Simulation summary

With r2SCAN ΔSCF on r2SCAN+rVV10 geometries, we obtain for a surface Hf atom (bonded to 6 O, and to F of the adsorbate; 1.0 Å below the adsorbate-free surface's top heavy atom; one of 3 alike) beside reacted NF3 (split into NO (with O from the slab, with no bond to the surface) and 3 × F (on Hf)) on clean (-111)-oriented monoclinic HfO2 surface (coverage 0.76 × 10¹⁴ cm⁻²) (remark: its lab check passed, but had no case like this; its calibration, in a metal, may not carry over; other products may be lower; less sure for a transition metal in a compound) a Hf 4f7/2 binding energy (referenced to the vacuum level of the adsorbate-free surface, calibrated to one measured line) of 21.74 eV.